First-principles data

Ba2Ta2O7 (Imma), valence-band holes; r2SCAN with spin–orbit coupling; Seebeck coefficient S at T = 600 K and doping concentration 1e+18 cm⁻³: 745 μV/K; Seebeck coefficient S at T = 600 K and doping concentration 1e+19 cm⁻³: 547 μV/K; Seebeck coefficient S at T = 600 K and doping concentration 1e+20 cm⁻³: 349 μV/K; Seebeck coefficient S at T = 600 K and doping concentration 1e+21 cm⁻³: 156 μV/K
Cu2HgGeTeS3 (Cm), valence-band holes; r2SCAN with spin–orbit coupling (remark: The undoped crystal's own electrons and holes change the coefficient by 10 μV/K or more up to 10¹⁸ per cm³ at 300 K, up to 10¹⁹ at 600 K and up to 10²⁰ at 900 K, and the second set's often at heavier doping and lower temperature too. Those values, of which some even have their sign reversed, hang on the gap, and on giving electrons and holes the same relaxation time. r2SCAN usually makes a gap too narrow. HSE06 gives these bands a gap of 0.80 eV); Seebeck coefficient S at T = 600 K and doping concentration 1e+18 cm⁻³: -107 μV/K; Seebeck coefficient S at T = 600 K and doping concentration 1e+19 cm⁻³: 184 μV/K; Seebeck coefficient S at T = 600 K and doping concentration 1e+20 cm⁻³: 290 μV/K; Seebeck coefficient S at T = 600 K and doping concentration 1e+21 cm⁻³: 129 μV/K
Cd2BeO3 (Cmc21), valence-band holes; r2SCAN with spin–orbit coupling (remark: The undoped crystal's own electrons and holes change the coefficient by 10 μV/K or more up to 10¹⁸ per cm³ at 900 K, and the second set's often at heavier doping and lower temperature too. Those values hang on the gap, and on giving electrons and holes the same relaxation time. r2SCAN usually makes a gap too narrow. HSE06 gives these bands a gap of 2.15 eV); Seebeck coefficient S at T = 600 K and doping concentration 1e+18 cm⁻³: 762 μV/K; Seebeck coefficient S at T = 600 K and doping concentration 1e+19 cm⁻³: 564 μV/K; Seebeck coefficient S at T = 600 K and doping concentration 1e+20 cm⁻³: 366 μV/K; Seebeck coefficient S at T = 600 K and doping concentration 1e+21 cm⁻³: 174 μV/K
GeAs2O7 (P-1), holes; HSE06 with spin–orbit coupling (remark: The holes are so heavy that they may hop rather than move in bands, which the calculation assumes); Seebeck coefficient S at T = 600 K and doping concentration 1e+18 cm⁻³: 780 μV/K; Seebeck coefficient S at T = 600 K and doping concentration 1e+19 cm⁻³: 581 μV/K; Seebeck coefficient S at T = 600 K and doping concentration 1e+20 cm⁻³: 383 μV/K; Seebeck coefficient S at T = 600 K and doping concentration 1e+21 cm⁻³: 189 μV/K
ZnAl4As4Se (R3m), valence-band holes; r2SCAN with spin–orbit coupling; Seebeck coefficient S at T = 600 K and doping concentration 1e+18 cm⁻³: 554 μV/K; Seebeck coefficient S at T = 600 K and doping concentration 1e+19 cm⁻³: 359 μV/K; Seebeck coefficient S at T = 600 K and doping concentration 1e+20 cm⁻³: 187 μV/K; Seebeck coefficient S at T = 600 K and doping concentration 1e+21 cm⁻³: 80 μV/K
GaGeAsSe (P3m1), n-type conduction; HSE06 with spin–orbit coupling; Seebeck coefficient S at T = 600 K and doping concentration 1e+18 cm⁻³: -595 μV/K; Seebeck coefficient S at T = 600 K and doping concentration 1e+19 cm⁻³: -399 μV/K; Seebeck coefficient S at T = 600 K and doping concentration 1e+20 cm⁻³: -218 μV/K; Seebeck coefficient S at T = 600 K and doping concentration 1e+21 cm⁻³: -84 μV/K
BiI3 (P-31m), holes; HSE06 with spin–orbit coupling; Seebeck coefficient S at T = 600 K and doping concentration 1e+18 cm⁻³: 704 μV/K; Seebeck coefficient S at T = 600 K and doping concentration 1e+19 cm⁻³: 506 μV/K; Seebeck coefficient S at T = 600 K and doping concentration 1e+20 cm⁻³: 313 μV/K; Seebeck coefficient S at T = 600 K and doping concentration 1e+21 cm⁻³: 138 μV/K
B8O (Cm), valence-band holes; HSE06 with spin–orbit coupling; Seebeck coefficient S at T = 600 K and doping concentration 1e+18 cm⁻³: 521 μV/K; Seebeck coefficient S at T = 600 K and doping concentration 1e+19 cm⁻³: 325 μV/K; Seebeck coefficient S at T = 600 K and doping concentration 1e+20 cm⁻³: 155 μV/K; Seebeck coefficient S at T = 600 K and doping concentration 1e+21 cm⁻³: 118 μV/K